Simulation summary

a-InGaZnO₄ (cooling rate 3 K/ps), In atom (bonded to 6 O; 3.68 Å from the defect) at interstitial H (charge -1; as a hydroxyl; nearest metals Ga at 2.4 Å, Zn at 2.6 Å, Ga at 2.6 Å, In at 2.7 Å and In at 2.9 Å); DFT-r2SCAN (remark: not checked against measurements; a learned potential made the glass; metals trap two of the electrons, and in HSE06 such forms are almost never as stable as charge +1; includes a lasting rearrangement of the glass; without the cell's charged background, about 0.2 eV higher per unit of positive charge; with the core hole its sign may differ); initial-state ΔBE(In 1s) vs. the In mean in the defect-free film: 0.08 eV; initial-state contribution to the In 1s binding energy shift, referenced to the same atom with no defect present: 0.04 eV